r2SCAN+rVV10 with HSE06 band edges predicts that C on Bi's site in CaMg2Bi2 in P-3m1 has a (0/-) thermodynamic transition level above the valence band edge of 0.01 eV and a (0/-) thermodynamic transition level below the conduction band edge of 1.10 eV.

DD-RSH-CAM predicts that V_P in monoclinic In2Ba3P4 in C2/c (site 8f at 0.16 0.09 0.57) (remark: further charges may be stable) has a (3+/+) thermodynamic transition level above the valence band edge of 0.17 eV, a (3+/+) thermodynamic transition level below the conduction band edge of 1.75 eV, a (+/0) thermodynamic transition level above the valence band edge of 1.14 eV, a (+/0) thermodynamic transition level below the conduction band edge of 0.79 eV, a (0/-) thermodynamic transition level above the valence band edge of 1.19 eV and a (0/-) thermodynamic transition level below the conduction band edge of 0.74 eV.

r2SCAN with HSE06 band edges gives Sm_Rb in rhombohedral SmRbO2 in R-3m (remark: further charges may be stable; 4f levels left out) a (2+/+) thermodynamic transition level above the valence band edge of 4.21 eV and a (2+/+) thermodynamic transition level below the conduction band edge of 0.72 eV.

DD-RSH-CAM gives O vacancy in YVO4 in I41/amd (remark: further charges may be stable) a (2+/+) thermodynamic transition level above the valence band edge of 2.44 eV, a (2+/+) thermodynamic transition level below the conduction band edge of 3.88 eV, a (+/0) thermodynamic transition level above the valence band edge of 4.78 eV and a (+/0) thermodynamic transition level below the conduction band edge of 1.54 eV.

r2SCAN with HSE06 band edges gives La_Ca in monoclinic UCaBa2O6 in C2/m (remark: further charges may be stable) a (+/0) thermodynamic transition level above the valence band edge of 3.06 eV and a (+/0) thermodynamic transition level below the conduction band edge of 1.05 eV.

r2SCAN gives a H_i-Ga_Si pair in alpha-quartz SiO2 a (+/0) thermodynamic transition level above the valence band edge of -0.19 eV and a (0/2-) thermodynamic transition level above the valence band edge of 5.59 eV.

DD-RSH-CAM gives V_Ta in Aurivillius-phase Ta2Bi2SrO9 in Cmc21 a (+/0) thermodynamic transition level above the valence band edge of 0.78 eV, a (+/0) thermodynamic transition level below the conduction band edge of 3.76 eV, a (0/-) thermodynamic transition level above the valence band edge of 1.67 eV, a (0/-) thermodynamic transition level below the conduction band edge of 2.88 eV, a (-/2-) thermodynamic transition level above the valence band edge of 2.21 eV and a (-/2-) thermodynamic transition level below the conduction band edge of 2.34 eV.

r2SCAN with HSE06 band edges gives W_Sb in monoclinic ScCa2SbO6 in P21/c (remark: further charges may be stable) a (0/-) thermodynamic transition level above the valence band edge of 4.69 eV and a (0/-) thermodynamic transition level below the conduction band edge of 1.10 eV.